Calculated properties

(110)-oriented Pd$_{4}$CdSi$_{2}$ surface (P4$_{2}$/mnm, no. 136) | r²SCAN | WF: 4.76 eV
Ba$_{2}$SiTe$_{4}$ (P2$_{1}$/m, no. 11), hydrogen interstitial (H$_\text{i}$) | the study of a defect (r²SCAN+rVV10, against HSE06's band edges) | defect formation energy E$_{f}$ (E$_{F}$ at midgap, most favorable chemical potentials): 1.64 eV
chalcopyrite CuInS2 (I-42d), Zn on In's site | a hydrogen-like model (on r²SCAN's band mass) (remark: a hydrogen-like estimate) | acceptor CTL w.r.t. VBM: 0.07 eV | deepest defect level measured from the nearest band edge: 0.07 eV
(011)-oriented Rb$_{2}$MnF$_{8}$ surface (Pnma, no. 62) | HSE06, as a correction to r²SCAN+rVV10 (remark: the crystal distorts in a learned potential) | IP (HSE06): 8.63 eV | HSE06 electron affinity: 6.53 eV
KAg2In3 (Cmcm), (100) surface | r²SCAN | γ$_{surf}$: 0.42 J m-2
MnHf$_{7}$Zr$_{8}$O$_{32}$ (Fmm2, no. 42) | r²SCAN | cell volume per atom: 11.2 Å³/atom
Y$_{2}$W$_{2}$O$_{7}$ (C2/m, no. 12) | r²SCAN+U | calculated smallest direct gap: 1.50 eV
(100)-oriented Y$_{2}$SiTe surface (I4$_{1}$/amd, no. 141) | RPBE | adsorption energy of atomic carbon at the GGA-RPBE level: 1.87 eV
(001)-oriented MgZr$_{4}$N$_{5}$ surface (I4/m, no. 87) | r²SCAN | non-dissociative NH$_{3}$ adsorption energy with the r2SCAN functional: -0.73 eV
Zr$_{2}$ON$_{2}$ (C2/m, no. 12) | r²SCAN | mass density: 6.18 g/cm³ | energy above the lowest-energy combination of other phases: 58 meV per atom | cohesive energy: 7.11 eV per atom
AsSe$_{2}$ (C2, no. 5) | r²SCAN+D4 | formation energy per atom: -0.10 eV per atom
Cu$_{2}$ZnSiTeS$_{3}$ (Cm, no. 8) | HSE06 | formation energy per atom: -0.56 eV per atom
CeRh$_{4}$B$_{4}$ (P4$_{2}$/nmc, no. 137) | r²SCAN | magnetic moment: 0.00 μB/atom
CrNiRh2 (P4/mmm), no spin | r²SCAN | formation energy per atom: 0.08 eV per atom
L10 TiGa (P4/mmm) | LDA | modulus of elasticity in shear: 80 GPa | modulus of elasticity: 202 GPa
(112)-oriented Mn$_{3}$Ga$_{2}$Al$_{2}$ surface (C2/m, no. 12) | r²SCAN | WF: 4.41 eV